First-principles data

r²SCAN + transition-state theory run on interstitial O in amorphous InGaZnO4 of low density (4.75 g/cm³), mean over sites (remark: a learned potential made the glass; not checked against measurements; it may sooner change its charge at most sites; a lower hop is often missed) finished: log₁₀(k/s⁻¹) for lowest-barrier transfer of the O–O bond to a new O pair, q = 0, 100 °C = -2.0, log₁₀(k/s⁻¹) for lowest-barrier transfer of the O–O bond to a new O pair, q = 0, 250 °C = 2.3, log₁₀(k/s⁻¹) for lowest-barrier transfer of the O–O bond to a new O pair, q = 0, 400 °C = 4.7
HSE06 (relaxed in HSE06) + transition-state theory with r²SCAN prefactors run on interstitial H in amorphous In-Ga-Zn oxide (In:Ga:Zn = 2:1:3), mean over sites (remark: a learned potential made the glass; not checked against measurements; only 11 of 28 sites gave a value; in r2SCAN it would probably ionise first at some sites; a larger cell would probably lower r2SCAN's barrier at most sites) finished: log10(rate/s⁻¹) at T = 100 °C, hydroxyl formation from H bound to metal, lowest-barrier hop, defect charge -1 = 0.5
HISS + transition-state theory with r²SCAN prefactors run on O vacancy that has trapped two H in amorphous In–Zn oxide of composition In:Zn = 2:1, mean across sites (remark: a learned potential made the glass; not checked against measurements; in r2SCAN it would probably ionise first at some sites) finished: base-10 logarithm of the transition-state-theory rate (per second) of the lowest-barrier H hop between metal neighbors, q = 0, 100 °C = -0.2
HSE06 + transition-state theory with r²SCAN prefactors run on an O vacancy holding one H in amorphous In-Ga oxide (In:Ga = 2:1), mean over sites (remark: a learned potential made the glass; not checked against measurements; in r2SCAN it would probably ionise first at some sites) finished: base-10 logarithm of the transition-state-theory rate (per second) of the lowest-barrier H hop between metal neighbors, q = +1, 100 °C = -9.4, base-10 logarithm of the transition-state-theory rate (per second) of the lowest-barrier H hop between metal neighbors, q = +1, 250 °C = -2.9, base-10 logarithm of the transition-state-theory rate (per second) of the lowest-barrier H hop between metal neighbors, q = +1, 400 °C = 0.7
HISS + transition-state theory with r²SCAN prefactors run on H_i in a-In-Ga-Zn-O (In:Ga:Zn = 4:1:1), mean across sites (remark: a learned potential made the glass; not checked against measurements) finished: log10 proton hopping rate [s⁻¹], lowest-Ea jump to a neighboring O, charge +1, 100 °C = 4.9, log10 proton hopping rate [s⁻¹], lowest-Ea jump to a neighboring O, charge +1, 250 °C = 7.2, log10 proton hopping rate [s⁻¹], lowest-Ea jump to a neighboring O, charge +1, 400 °C = 8.5
HISS + transition-state theory with r²SCAN prefactors run on an O vacancy holding one H in amorphous In-Ge oxide (In:Ge = 5:1), mean over sites (remark: a learned potential made the glass; not checked against measurements; in r2SCAN it would probably ionise first at some sites) finished: log10(rate/s⁻¹) at T = 100 °C, hydroxyl formation from H bound to metal, lowest-barrier hop, defect charge +1 = -2.7, log10(rate/s⁻¹) at T = 250 °C, hydroxyl formation from H bound to metal, lowest-barrier hop, defect charge +1 = 1.8, log10(rate/s⁻¹) at T = 400 °C, hydroxyl formation from H bound to metal, lowest-barrier hop, defect charge +1 = 4.4
DD-PBE0 + transition-state theory with r²SCAN prefactors run on H interstitial in amorphous In-W-O (In:W = 14:1), mean across sites (remark: a learned potential made the glass; not checked against measurements) finished: log10 proton hopping rate [s⁻¹], lowest-Ea jump to a neighboring O, charge +1, 100 °C = 5.8, log10 proton hopping rate [s⁻¹], lowest-Ea jump to a neighboring O, charge +1, 250 °C = 7.8, log10 proton hopping rate [s⁻¹], lowest-Ea jump to a neighboring O, charge +1, 400 °C = 8.9
DD-PBE0 + transition-state theory with r²SCAN prefactors run on one H atom captured in an O vacancy in a-InGaMgO_x (In:Ga:Mg = 1:1:1), mean across sites (remark: a learned potential made the glass; not checked against measurements) finished: log10(rate/s⁻¹) at T = 100 °C, hydroxyl formation from H bound to metal, lowest-barrier hop, defect charge +1 = -1.4, log10(rate/s⁻¹) at T = 250 °C, hydroxyl formation from H bound to metal, lowest-barrier hop, defect charge +1 = 2.8, log10(rate/s⁻¹) at T = 400 °C, hydroxyl formation from H bound to metal, lowest-barrier hop, defect charge +1 = 5.1
DD-PBE0 + transition-state theory with r²SCAN prefactors run on interstitial O in amorphous In-Ga-Zn oxide (In:Ga:Zn = 5:1:3), mean over sites (remark: a learned potential made the glass; not checked against measurements; it may sooner change its charge at most sites; a lower hop is often missed) finished: log₁₀(k/s⁻¹) for lowest-barrier transfer of the O–O bond to a new O pair, q = 0, 100 °C = -6.6, log₁₀(k/s⁻¹) for lowest-barrier transfer of the O–O bond to a new O pair, q = 0, 250 °C = -1.0, log₁₀(k/s⁻¹) for lowest-barrier transfer of the O–O bond to a new O pair, q = 0, 400 °C = 2.1
r²SCAN + transition-state theory run on interstitial O in amorphous In-Ga-Zn oxide (In:Ga:Zn = 4:2:3), mean over sites (remark: a learned potential made the glass; not checked against measurements; it may sooner change its charge at some sites; a lower hop is often missed) finished: log10 k_hop for the excess oxide ion by its lowest-barrier hop, k in s⁻¹, q = -2, 100 °C = 4.5, log10 k_hop for the excess oxide ion by its lowest-barrier hop, k in s⁻¹, q = -2, 250 °C = 6.9, log10 k_hop for the excess oxide ion by its lowest-barrier hop, k in s⁻¹, q = -2, 400 °C = 8.2
HSE06 (relaxed in HSE06) + transition-state theory with r²SCAN prefactors run on missing oxygen atom in amorphous In-Al oxide with an In-to-Al atomic ratio of 2:1, mean across sites (remark: a learned potential made the glass; not checked against measurements; leaves out hops that are too fast for the theory, which lowers the mean) finished: log10 vacancy hopping rate [s⁻¹], lowest-Ea jump, charge +2, 400 °C = 8.7
DD-PBE0 + transition-state theory with r²SCAN prefactors run on one H atom captured in an O vacancy in a-InSnZnO_x (In:Sn:Zn = 1:1:1), mean across sites (remark: a learned potential made the glass; not checked against measurements; in r2SCAN it would probably ionise first at some sites) finished: base-10 logarithm of the transition-state-theory rate (per second) of the lowest-barrier H hop between metal neighbors, q = +1, 100 °C = -14.0, base-10 logarithm of the transition-state-theory rate (per second) of the lowest-barrier H hop between metal neighbors, q = +1, 250 °C = -6.1, base-10 logarithm of the transition-state-theory rate (per second) of the lowest-barrier H hop between metal neighbors, q = +1, 400 °C = -1.8
HSE06 (relaxed in HSE06) + transition-state theory with r²SCAN prefactors run on one H atom captured in an O vacancy in a-InSnZnO_x (In:Sn:Zn = 3:1:2), mean across sites (remark: a learned potential made the glass; not checked against measurements; in r2SCAN it would probably ionise first at some sites) finished: log10(rate/s⁻¹) at T = 100 °C, hydroxyl formation from H bound to metal, lowest-barrier hop, defect charge +1 = -1.5, log10(rate/s⁻¹) at T = 250 °C, hydroxyl formation from H bound to metal, lowest-barrier hop, defect charge +1 = 2.6
HSE06 (relaxed in HSE06) + transition-state theory with r²SCAN prefactors run on O interstitial in amorphous In-Ga-O (In:Ga = 3:1), mean across sites (remark: a learned potential made the glass; not checked against measurements; it may sooner change its charge at some sites; a lower hop is often missed; leaves out hops that are too fast for the theory, which lowers the mean) finished: log10 k_hop for the excess oxide ion by its lowest-barrier hop, k in s⁻¹, q = -2, 100 °C = 1.1, log10 k_hop for the excess oxide ion by its lowest-barrier hop, k in s⁻¹, q = -2, 250 °C = 4.6, log10 k_hop for the excess oxide ion by its lowest-barrier hop, k in s⁻¹, q = -2, 400 °C = 6.5
DD-PBE0 + transition-state theory with r²SCAN prefactors run on O interstitial in amorphous In-Zn-O (In:Zn = 5:1), mean across sites (remark: a learned potential made the glass; not checked against measurements; it may sooner change its charge at most sites; a lower hop is often missed) finished: log₁₀(k/s⁻¹) for lowest-barrier transfer of the O–O bond to a new O pair, q = 0, 100 °C = -7.1, log₁₀(k/s⁻¹) for lowest-barrier transfer of the O–O bond to a new O pair, q = 0, 250 °C = -1.3, log₁₀(k/s⁻¹) for lowest-barrier transfer of the O–O bond to a new O pair, q = 0, 400 °C = 1.9
r²SCAN + transition-state theory run on missing oxygen atom in amorphous In-Sn oxide with an In-to-Sn atomic ratio of 5:1, mean across sites (remark: a learned potential made the glass; not checked against measurements) finished: log10 vacancy hopping rate [s⁻¹], lowest-Ea jump, charge +2, 100 °C = 3.7, log10 vacancy hopping rate [s⁻¹], lowest-Ea jump, charge +2, 250 °C = 6.3, log10 vacancy hopping rate [s⁻¹], lowest-Ea jump, charge +2, 400 °C = 7.7
HSE06 (relaxed in HSE06) + transition-state theory with r²SCAN prefactors run on interstitial Cl in amorphous In2O3, mean over sites (remark: a learned potential made the glass; not checked against measurements; a lower hop is often missed; one hop doesn't show how mobile it is) finished: log10 k_hop for Cl relocating by its lowest-barrier hop, k in s⁻¹, q = -1, 100 °C = -10.5, log10 k_hop for Cl relocating by its lowest-barrier hop, k in s⁻¹, q = -1, 250 °C = -3.7, log10 k_hop for Cl relocating by its lowest-barrier hop, k in s⁻¹, q = -1, 400 °C = 0.0
HSE06 + transition-state theory with r²SCAN prefactors run on H_O in a-InTiO (In:Ti = 5:1), mean across sites (remark: a learned potential made the glass; not checked against measurements; in r2SCAN it would probably ionise first at some sites) finished: log10(rate/s⁻¹) at T = 100 °C, hydroxyl formation from H bound to metal, lowest-barrier hop, defect charge +1 = -0.8, log10(rate/s⁻¹) at T = 250 °C, hydroxyl formation from H bound to metal, lowest-barrier hop, defect charge +1 = 3.2, log10(rate/s⁻¹) at T = 400 °C, hydroxyl formation from H bound to metal, lowest-barrier hop, defect charge +1 = 5.4
r²SCAN + transition-state theory run on Cl_i in a-In-Ga-Zn-O (In:Ga:Zn = 1:4:1), mean across sites (remark: a learned potential made the glass; not checked against measurements; a lower hop is often missed; one hop doesn't show how mobile it is) finished: log10 k_hop for Cl relocating by its lowest-barrier hop, k in s⁻¹, q = -1, 100 °C = -5.2, log10 k_hop for Cl relocating by its lowest-barrier hop, k in s⁻¹, q = -1, 250 °C = 0.1, log10 k_hop for Cl relocating by its lowest-barrier hop, k in s⁻¹, q = -1, 400 °C = 3.1
HSE06 + transition-state theory with r²SCAN prefactors run on O_i in a-In-Ga-Zn-O (In:Ga:Zn = 2:1:1), mean across sites (remark: a learned potential made the glass; not checked against measurements; it may sooner change its charge at most sites; a lower hop is often missed) finished: log10 k_hop for the excess oxide ion by its lowest-barrier hop, k in s⁻¹, q = -2, 100 °C = 0.7, log10 k_hop for the excess oxide ion by its lowest-barrier hop, k in s⁻¹, q = -2, 250 °C = 4.3
HISS + transition-state theory with r²SCAN prefactors run on Cl interstitial in amorphous In-Ga-O (In:Ga = 1:5), mean across sites (remark: a learned potential made the glass; not checked against measurements; a lower hop is often missed; one hop doesn't show how mobile it is) finished: log10 k_hop for Cl relocating by its lowest-barrier hop, k in s⁻¹, q = -1, 100 °C = -5.3, log10 k_hop for Cl relocating by its lowest-barrier hop, k in s⁻¹, q = -1, 250 °C = -0.1, log10 k_hop for Cl relocating by its lowest-barrier hop, k in s⁻¹, q = -1, 400 °C = 2.8
HSE06 + transition-state theory with r²SCAN prefactors run on an O vacancy holding one H in amorphous In-Sn oxide (In:Sn = 9:1), mean over sites (remark: a learned potential made the glass; not checked against measurements; in r2SCAN it would probably ionise first at most sites) finished: base-10 logarithm of the transition-state-theory rate (per second) of the lowest-barrier H hop between metal neighbors, q = +1, 100 °C = -5.9, base-10 logarithm of the transition-state-theory rate (per second) of the lowest-barrier H hop between metal neighbors, q = +1, 250 °C = -0.5, base-10 logarithm of the transition-state-theory rate (per second) of the lowest-barrier H hop between metal neighbors, q = +1, 400 °C = 2.5
HSE06 (relaxed in HSE06) + transition-state theory with r²SCAN prefactors run on one H atom captured in an O vacancy in a-InSnZnO_x (In:Sn:Zn = 4:1:1), mean across sites (remark: a learned potential made the glass; not checked against measurements; in r2SCAN it would probably ionise first at some sites) finished: log10(rate/s⁻¹) at T = 100 °C, hydroxyl formation from H bound to metal, lowest-barrier hop, defect charge +1 = 1.3, log10(rate/s⁻¹) at T = 250 °C, hydroxyl formation from H bound to metal, lowest-barrier hop, defect charge +1 = 4.7, log10(rate/s⁻¹) at T = 400 °C, hydroxyl formation from H bound to metal, lowest-barrier hop, defect charge +1 = 6.7
HSE06 + transition-state theory with r²SCAN prefactors run on H_i in a-In-Ga-Zn-O (In:Ga:Zn = 1:3:2), mean across sites (remark: a learned potential made the glass; not checked against measurements) finished: log10 proton hopping rate [s⁻¹], lowest-Ea jump to a neighboring O, charge +1, 100 °C = 4.2
HSE06 (relaxed in HSE06) + transition-state theory with r²SCAN prefactors run on interstitial H in amorphous In-Si oxide (In:Si = 14:1), mean over sites (remark: a learned potential made the glass; not checked against measurements; in r2SCAN it would probably ionise first at some sites) finished: base-10 logarithm of the transition-state-theory rate (per second) of the lowest-barrier H hop between metal neighbors, q = -1, 100 °C = 2.2, base-10 logarithm of the transition-state-theory rate (per second) of the lowest-barrier H hop between metal neighbors, q = -1, 250 °C = 5.4, base-10 logarithm of the transition-state-theory rate (per second) of the lowest-barrier H hop between metal neighbors, q = -1, 400 °C = 7.1
DD-PBE0 + transition-state theory with r²SCAN prefactors run on H_O in a-InLaO (In:La = 5:1), mean across sites (remark: a learned potential made the glass; not checked against measurements; in r2SCAN it would probably ionise first at some sites) finished: log10(rate/s⁻¹) at T = 100 °C, hydroxyl formation from H bound to metal, lowest-barrier hop, defect charge +1 = -3.0, log10(rate/s⁻¹) at T = 250 °C, hydroxyl formation from H bound to metal, lowest-barrier hop, defect charge +1 = 1.6, log10(rate/s⁻¹) at T = 400 °C, hydroxyl formation from H bound to metal, lowest-barrier hop, defect charge +1 = 4.1
HISS + transition-state theory with r²SCAN prefactors run on interstitial molecular N2 in amorphous gallium zinc oxide (Ga:Zn = 1:2), mean over sites beside voids (remark: a learned potential made the glass; not checked against measurements; a lower hop is often missed; one hop doesn't show how mobile it is) finished: log10 of the lowest-energy-barrier N2 hop rate per second at 100 °C (charge 0) = -10.9, log10 of the lowest-energy-barrier N2 hop rate per second at 250 °C (charge 0) = -4.4, log10 of the lowest-energy-barrier N2 hop rate per second at 400 °C (charge 0) = -0.8
HSE06 + transition-state theory with r²SCAN prefactors run on Cl_O in amorphous In-Zn oxide (In:Zn = 1:1), mean across sites (remark: a learned potential made the glass; not checked against measurements; a lower hop is often missed; one hop doesn't show how mobile it is) finished: log10 k_hop for Cl relocating by its lowest-barrier hop, k in s⁻¹, q = +1, 100 °C = -15.1, log10 k_hop for Cl relocating by its lowest-barrier hop, k in s⁻¹, q = +1, 250 °C = -7.0, log10 k_hop for Cl relocating by its lowest-barrier hop, k in s⁻¹, q = +1, 400 °C = -2.5
r²SCAN + transition-state theory run on H_i in a-In-Ga-Zn-O (In:Ga:Zn = 2:3:1), mean across sites (remark: a learned potential made the glass; not checked against measurements; in r2SCAN it would probably ionise first at some sites) finished: base-10 logarithm of the transition-state-theory rate (per second) of the lowest-barrier H hop between metal neighbors, q = -1, 100 °C = 1.3
HSE06 (relaxed in HSE06) + transition-state theory with r²SCAN prefactors run on an interstitial O2 molecule in amorphous In-Ga-Zn oxide (In:Ga:Zn = 1:2:1), mean over sites beside voids (remark: a learned potential made the glass; not checked against measurements; it may sooner change its charge at most sites; a lower hop is often missed; one hop doesn't show how mobile it is) finished: log10 of the lowest-energy-barrier O2 hop rate per second at 100 °C (charge 0) = -13.4, log10 of the lowest-energy-barrier O2 hop rate per second at 250 °C (charge 0) = -6.0, log10 of the lowest-energy-barrier O2 hop rate per second at 400 °C (charge 0) = -1.9